Computed values

Compound; Space group; Method; Theoretical bandgap [eV]
Gd3OSF5; Pm, no. 6; HSE; 4.69